Computed values

| formula | system | functional | remark | result |
|---|---|---|---|---|
| gaseous ZrClBr2 | name: dibromochlorozirconium | ωB97M-V//ωB97X-D3(BJ) | - | proportion of Zr 4d character in the vertically ionised molecular orbital 72 %; proportion of Zr 5s character in the vertically ionised molecular orbital 21 %; hole-orbital weight outside the occupied free-atom shells (vertical ionization) 6 %; rms radius of the orbital vacated by ionization without geometry relaxation 1.5 Å |
| gaseous ZrF(OH)2 | name: fluorodihydroxozirconium | ωB97M-V//ωB97X-D3(BJ) | - | proportion of Zr 4d character in the vertically ionised molecular orbital 62 %; proportion of Zr 5s character in the vertically ionised molecular orbital 34 %; rms radius of the orbital vacated by ionization without geometry relaxation 1.6 Å |
| gaseous ZrF2(NMe2) | name: (dimethylamido)difluorozirconium | ωB97M-V//ωB97X-D3(BJ) | - | proportion of Zr 4d character in the vertically ionised molecular orbital 62 %; proportion of Zr 5s character in the vertically ionised molecular orbital 34 %; rms radius of the orbital vacated by ionization without geometry relaxation 1.6 Å |
| gaseous ZrFCl2 | name: dichlorofluorozirconium | ωB97M-V//ωB97X-D3(BJ) | - | proportion of Zr 4d character in the vertically ionised molecular orbital 68 %; proportion of Zr 5s character in the vertically ionised molecular orbital 26 %; hole-orbital weight outside the occupied free-atom shells (vertical ionization) 5 %; rms radius of the orbital vacated by ionization without geometry relaxation 1.5 Å |
| gaseous ZrCp2Cl | name: chlorobis(cyclopentadienyl)zirconium | ωB97M-V//ωB97X-D3(BJ) | - | proportion of Zr 4d character in the vertically ionised molecular orbital 77 %; proportion of C 2p character in the vertically ionised molecular orbital 10 %; proportion of Zr 5s character in the vertically ionised molecular orbital 9 %; rms radius of the orbital vacated by ionization without geometry relaxation 1.6 Å |
| gaseous ZrCl(OH)2 | name: chlorodihydroxozirconium | ωB97M-V//ωB97X-D3(BJ) | - | proportion of Zr 4d character in the vertically ionised molecular orbital 66 %; proportion of Zr 5s character in the vertically ionised molecular orbital 30 %; rms radius of the orbital vacated by ionization without geometry relaxation 1.6 Å |
| gaseous ZrH2Cl | name: chlorodihydridozirconium | ωB97M-V//ωB97X-D3(BJ) | a structure keeps a stray imaginary mode | proportion of Zr 4d character in the vertically ionised molecular orbital 69 %; proportion of Zr 5s character in the vertically ionised molecular orbital 24 %; hole-orbital weight outside the occupied free-atom shells (vertical ionization) 5 %; rms radius of the orbital vacated by ionization without geometry relaxation 1.5 Å |
| gaseous ZrOBr | name: bromooxozirconium | ωB97M-V//ωB97X-D3(BJ) | - | proportion of Zr 4d character in the vertically ionised molecular orbital 47 %; proportion of Zr 5s character in the vertically ionised molecular orbital 45 %; hole-orbital weight outside the occupied free-atom shells (vertical ionization) 6 %; rms radius of the orbital vacated by ionization without geometry relaxation 1.8 Å |
| gaseous ZrCl2I | name: dichloroiodozirconium | ωB97M-V//ωB97X-D3(BJ) | - | proportion of Zr 4d character in the vertically ionised molecular orbital 73 %; proportion of Zr 5s character in the vertically ionised molecular orbital 21 %; hole-orbital weight outside the occupied free-atom shells (vertical ionization) 5 %; rms radius of the orbital vacated by ionization without geometry relaxation 1.5 Å |
| gaseous ZrCpBr | name: bromo(cyclopentadienyl)zirconium | ωB97M-V//ωB97X-D3(BJ) | - | proportion of Zr 4d character in the vertically ionised molecular orbital 55 %; proportion of Zr 5s character in the vertically ionised molecular orbital 40 %; rms radius of the orbital vacated by ionization without geometry relaxation 1.8 Å |